Simulation summary

Task: estimate the ωB97M-V//ωB97X-D3(BJ) result for gaseous Nb(NEt2) (name: (diethylamido)niobium) (remark: the triplet is spin-contaminated, so the true gap may differ much).
Answer: electronic energy of the triplet relative to the quintet 0.40 eV